Task: estimate the DFT-PBEsol result for trigonal PbMn$_2$O$_6$(11$\bar{2}$0) in P$\bar{3}$1m, #162 (4.9 Å thick) (remark: not the ground state).
Answer: average nearest-neighbor distance ⟨d$_{NN}$⟩ 1.776 Å, distance between the top and bottom atomic planes of the slab 4.534 Å and closest atom–atom distance 1.639 Å

Task: estimate the DFT-r2SCAN result for the point defect V$_{\mathrm{Mg}}^{×}$ (next to 3 S and 1 Se) in monoclinic Mg$_2$Cd$_5$S$_5$Se$_2$ in Cm, #8 (28-site supercell) (remark: doubtful: the moment doesn't fit the electron count, so bands are partly filled on this k-mesh).
Answer: M$_{tot}$ per cell 1.392 μB and max. atomic spin moment m$_s$ 0.304 μB

Q: What does DFT-PBEsol give for the point defect Cr$_{\mathrm{Cu}}$ (site 2 of 3) in γ-CuMoO$_4$ in P$\bar{1}$, #2 (1 out of 6) (remark: doubtful: the cell isn't fully relaxed)?
A: The substitutional energy is -3.53 eV.

Task: estimate the rVV10 result for SnMoSe4 in Cm.
Answer: formation energy per atom -0.23 eV atom⁻¹

Task: estimate the DFT-HSE06 result for RbSbTe2 in R3m.
Answer: calculated E$_{gap}$ 1.09 eV

Task: estimate the DFT-HSE06 result for the point defect Hf$_{\mathrm{Zr}}$ in tetragonal ZrTaV$_2$Ge$_2$ in P4mm, #99 (1 out of 4).
Answer: substitutional energy 0.18 eV

Task: estimate the N12-SX result for tetragonal Ba$_2$InO$_3$Br(100) in P4/nmm, #129 (6.4 Å thick).
Answer: electron affinity 2.57 eV

Task: estimate the DFT-PBEsol result for tetragonal ZrGeO$_4$(110) in I4$_1$/amd, #141 (11.9 Å thick).
Answer: valence band maximum below the vacuum level 7.79 eV

Task: estimate the DFT-r2SCAN result for Ti-site vanadium in trigonal TiMo$_3$Si$_2$C$_6$ in P3m1, #156 (1 out of 4).
Answer: average DOS within approximately ±0.4 eV of the Fermi level 0.435 states/eV per atom

Task: estimate the DFT (LDA) result for the point defect Li$_{\mathrm{i}}^{×}$ in rhombohedral TiTaV$_2$O$_6$ in R3, #146 (40-site supercell).
Answer: average DOS within approximately ±0.4 eV of the Fermi level 0.549 states/eV per atom, degree of spin polarisation around E$_F$ 29.83 %, M$_{tot}$ per cell 15.75 μB and max. atomic spin moment m$_s$ 1.869 μB

Q: What does vdW-DF-cx give for orthorhombic Hg$_3$STe$_2$(100) in Imm2, #44 (8.9 Å thick)?
A: The valence band maximum below the vacuum level is 5.22 eV.

Q: What does HISS+SOC give for cubic Cs$_2$RbScF$_6$(110) in Fm$\bar{3}$m, #225 (13.2 Å thick)?
A: The calculated E$_g$ (direct) is 8.166 eV.